DFT results

r2SCAN+rVV10 predicts that Bi$_{2}$F$_{6}$O$_{2}$ in Cmce, no. 64 has a compression modulus of 24 GPa.

r2SCAN+rVV10 gives Sr4Te3S in P2/c a compression modulus of 40 GPa.

DFT (r2SCAN) gives lithium monoarsenide (LiAs) in P2$_{1}$/c, no. 14 a compression modulus of 34 GPa.

DFT (r2SCAN) gives Ga$_{2}$IrLaPt in P4/nmm, no. 129 a compression modulus of 136 GPa.

DFT (r2SCAN) gives Mg$_{2}$NbO$_{6}$Sc in R3, no. 146 a compression modulus of 168 GPa.

r2SCAN+rVV10 gives BiP$_{2}$S$_{7}$Tl$_{2}$ in C2/c, no. 15 a compression modulus of 22 GPa.

r2SCAN+rVV10 gives C$_{14}$H$_{30}$N$_{2}$O$_{14}$ in P$\bar{1}$, no. 2 a compression modulus of 21 GPa.

DFT (r2SCAN) predicts that Ca2Ag3InGa4 in P-4m2 has a compression modulus of 65 GPa.

DFT (r2SCAN) predicts that lithium perchlorate (LiClO$_{4}$) in Pnma, no. 62 has a compression modulus of 30 GPa.

r2SCAN+rVV10 predicts that C25H35NO4 in P1 has a compression modulus of 10 GPa.

DFT (r2SCAN) gives BiGaPt$_{2}$Zr$_{2}$ in I$\bar{4}$2d, no. 122 a compression modulus of 136 GPa.

DFT (r2SCAN) predicts that FeCu3Al4 in P4/mmm has a compression modulus of 136 GPa.